First-principles data

* Ga3BAs4 [P-43m]: DFT-LDA enthalpy of mixing ΔH_mix from the F-43m end members GaAs and BAs 112.9 meV atom⁻¹